Computed values

| formula | space group | case | method | result |
|---|---|---|---|---|
| trigonal ordered Cd0.5Zn0.5SiO3 | P3m1 | - | DFT (PBEsol) | volume 10.3 Å³/atom |
| tetragonal Mn4Pd3Ni | I4/mmm | on the lattice of Mn4Co3Ni | HSE12s | density of states within about 0.2 eV of the Fermi level 0.251 states/eV per atom; spin polarisation near the Fermi level -17.32 %; largest spin moment on one atom 4.169 μB |